First-principles data

Ba4Sb6O19 in I23 by r2SCAN → shear modulus 58 GPa, Young's modulus 147 GPa